First-principles data

At the PBE+D3 level, the (110) face of zinc-blende gallium antimonide (13.2 Å thick layer) shows an ionization energy of 4.5 eV. In the lab, it shows an ionisation energy of 4.76 eV (single crystal, (110) face, photoelectric threshold).

According to PBEsol, the V_S⁰ defect (next to 4 Bi and 2 Sb) in a sheet of Bi3SbS3Te3 (supercell of 20 atoms) (remark: doubtful) has an ionization energy of 5.0 eV.

At the PBE level, a two-dimensional crystal of HfZrS2Se2 shows an ionization energy of 5.7 eV.

According to r²SCAN, the (001) face of GeSiO4 (P2_1, no. 4) (21.1 Å thick layer) has an ionization energy of 8.3 eV.